r²SCAN gives HfTi3As2 (I4mm) a volume of 16.6 Å³ per atom.

r²SCAN predicts that RaSi4O9 (P321) has a volume of 12.0 Å³ per atom.